First-principles data

According to DFT-r2SCAN, Sc$_{2}$CoGa intermetallic (space group Fm$\bar{3}$m, No. 225) (remark: metallic, and in good metals electrons carry most of the heat) has a ratio of bulk to shear moduli (K/G) of 1.60, a speed of longitudinal sound waves of 5.71 km s⁻¹, a transverse acoustic velocity of 3.34 km s⁻¹, a mean sound velocity v$_{m}$ of 3.70 km s⁻¹, a Debye characteristic temperature of 425 K and an amorphous limit of the lattice thermal conductivity of 1.0 W/m-K.